Calculated properties

At the r²SCAN level, the (210) surface of MoIrSi in Pnma shows a specific surface energy of 2.4 J m⁻².